Relaxed structures from a DFT study of the recoil ejection of O from the surface of initially bare cubic TaN(100), then modified (added O: 2.6 per nm²)

They can include metastable forms, forms that only their symmetry keeps from distorting, and reference structures, such as a clean host or a free molecule. Many lattices were held, and may come from another functional. Learned potentials proposed many of the starting structures, and made any amorphous part.

A slab (32 N, 2 O and 32 Ta atoms, net moment 3.8 μB), relaxed in r2SCAN with the first 32 atoms held:
66
Lattice="8.7743 0 0 0 8.7743 0 0 0 22.8" pbc="T T F"
N 0 0 2
Ta 2.194 0 2
N 4.387 0 2
Ta 6.581 0 2
Ta 0 2.194 2
N 2.194 2.194 2
Ta 4.387 2.194 2
N 6.581 2.194 2
N 0 4.387 2
Ta 2.194 4.387 2
N 4.387 4.387 2
Ta 6.581 4.387 2
Ta 0 6.581 2
N 2.194 6.581 2
Ta 4.387 6.581 2
N 6.581 6.581 2
Ta 0 0 4.194
N 2.194 0 4.194
Ta 4.387 0 4.194
N 6.581 0 4.194
N 0 2.194 4.194
Ta 2.194 2.194 4.194
N 4.387 2.194 4.194
Ta 6.581 2.194 4.194
Ta 0 4.387 4.194
N 2.194 4.387 4.194
Ta 4.387 4.387 4.194
N 6.581 4.387 4.194
N 0 6.581 4.194
Ta 2.194 6.581 4.194
N 4.387 6.581 4.194
Ta 6.581 6.581 4.194
Ta 6.445 0.167 6.444
Ta 4.512 2.114 6.423
N 2.325 2.311 6.405
N 6.71 2.38 6.389
N 8.669 4.275 6.375
Ta 6.445 4.554 6.444
Ta 4.512 6.501 6.423
N 2.326 6.698 6.405
N 6.71 6.767 6.389
N 8.67 8.662 6.375
Ta 2.141 0.103 6.505
Ta 0.107 2.104 6.474
N 4.306 4.317 6.516
Ta 2.141 4.49 6.505
Ta 0.107 6.492 6.474
N 4.306 8.704 6.516
Ta 0.056 0.025 8.443
Ta 6.619 2.166 8.434
Ta 0.056 4.412 8.443
Ta 6.619 6.553 8.434
Ta 2.14 2.203 8.467
Ta 2.14 6.59 8.467
N 4.402 2.201 8.616
N 4.402 6.588 8.616
N 2.251 0.02 8.747
N 2.251 4.407 8.747
N 6.57 4.37 8.654
N 6.57 8.757 8.654
N 8.77 2.229 8.864
N 8.77 6.616 8.864
Ta 4.395 0.006 9.151
Ta 4.396 4.393 9.151
O 4.441 0.004 10.874
O 4.441 4.391 10.873
